harmonic transition-state theory on optB88-vdW//rev-vdW-DF2 gives the reaction CO2* → CO* + O* on Ir(111) precovered with 3.9 CO per nm² (surface cell area 1.03 nm²) (remark: the same calculation in rev-vdW-DF2 missed its lab check on clean surfaces' barriers) a log₁₀ of the forward rate constant k_f (s⁻¹) at 200 °C of 2.5, a log₁₀ of the forward rate constant k_f (s⁻¹) at 300 °C of 3.9, a log₁₀ of the forward rate constant k_f (s⁻¹) at 400 °C of 5.0, a log10(k_rev/s⁻¹) at 300 °C, per site at unit coverages of 1.5 and a log10(s_r) at 300 °C, with s_r the reactive sticking coefficient without blocking by the layer of -8.1.
r²SCAN predicts that an O atom (bonded to 2 Ga and 1 Zn; 2.72 Å from the defect) at two interstitial H from a split H2 (charge 0; as one H on metal and a hydroxyl; the metals nearest to either H are Ga at 1.6 Å, Ga at 2.4 Å, Ga at 2.5 Å, Zn at 2.8 Å and Ga at 3.0 Å) in amorphous Ga-Zn oxide (Ga:Zn = 5:1) (remark: not checked against measurements; a learned potential made the glass; with the core hole its sign may differ) has an initial-state O 1s binding energy relative to the average for oxygen in the defect-free film of 0.25 eV and an O 1s binding energy shift without final-state effects, relative to the same atom in the absence of the defect of 0.07 eV.
binary-encounter-Bethe (BEB) theory on G0W0 levels//ωB97X-D3(BJ) predicts that gaseous NF3 (name: nitrogen trifluoride) (remark: not checked against measurements) has a total electron-impact ionization cross section at 15 eV of 0.0428 Å², a total electron-impact ionization cross section at 20 eV of 0.515 Å², a total electron-impact ionization cross section at 30 eV of 2.00 Å², a total electron-impact ionization cross section at 50 eV of 3.83 Å², a total electron-impact ionization cross section at 70 eV of 4.68 Å² and a total electron-impact ionization cross section at 100 eV of 5.13 Å².
GGA-PBEsol predicts that the band of the O-H stretch of weakly hydrogen-bonded OH bonded to Si (the lower in wavenumber of 2 such; one mode per cell) at the reacting site before the step Ge-O-H* + HfCl4 → Ge-O-HfCl3* + HCl (earlier: GeCl4 binds at O-H and loses Cl as HCl, then H2O replaces the grafted group's Cl with OH, releasing HCl (three times)) on α-cristobalite SiO2(101) slab bearing 4.9 single silanols (≡Si-OH) per square nanometer of surface (cell area 1.6 nm²) (remark: such values missed their lab check in r2SCAN+rVV10) has a harmonic wavenumber of 3490 cm-1.
transition-state theory on r²SCAN+rVV10 predicts that the isolated Sb adatom on Zn(0001) at an A step (square microfacet) (remark: this method missed its lab check on barriers; only a scale, as the barrier is under 3 kT) has a step-down rate per path via exchange with a step-edge atom at 100 °C of 1.4e+11 s⁻¹, a step-down rate per path via exchange with a step-edge atom at 250 °C of 3.1e+11 s⁻¹ and a step-down rate per path via exchange with a step-edge atom at 400 °C of 4.8e+11 s⁻¹.
rev-vdW-DF2 predicts that a bilayer of ZrSSe (S-Zr-Se from the bottom) on SnS2 midway between AbC AbC and AbC BcA stacking (sites lettered from the bottom, anions in capitals, strained to a common lattice) (remark: not checked against measurements) has a ΔV (top vacuum − bottom vacuum) of 9.6 mV.
HSE gives an O vacancy near the interface of Al2SiO5 on GaN(0001) (2.5 Å into the amorphous Al2SiO5 from interface 2, the N face, (000-1), of GaN against Al2SiO5, at a site bonded to 1 Al + 1 Si) (remark: one site in one model; this method missed its lab check) an isotropic Al-27 hyperfine coupling constant of the atom with the largest spin density, charge state +1 of 528.0 MHz.
ωB97M-V//r²SCAN+rVV10 predicts that the reaction OH* + CF3COOH → O2CCF3* + H2O (surface group's replacement) on hydroxylated anatase TiO2(001), with 4.7 terminal OH per nm² (1.28 nm² cell) (remark: not checked against measurements; a higher saddle may lie on the way; the saddle covers only a later part of the step; the saddle covers only part of the step) has a reverse activation energy from the adsorbed products of 0.00 eV.